ordered Sn₀.₅Ge₀.₅Se₂ in #82, 3 + 3 superlattice
functional: r2SCAN
median optical excitation energy: 4.963 eV

CeZrS₄ in #123, 1 + 1 superlattice
functional: r2SCAN
median optical excitation energy: 2.841 eV

ordered ZnSe₀.₂₅Te₀.₇₅ in #160
functional: HSE06
median optical excitation energy: 5.601 eV

reidite (zirconium orthosilicate) in #88
functional: HSE06
median optical excitation energy: 11.30 eV

cubic perovskite lanthanum aluminum oxide
functional: TASK
median optical excitation energy: 10.77 eV

Ge₄SeSTe₂ in #6, 1 + 1 superlattice
functional: HSE06
median optical excitation energy: 3.032 eV

PbSe2 in Pnnm
functional: r2SCANh
median optical excitation energy: 4.154 eV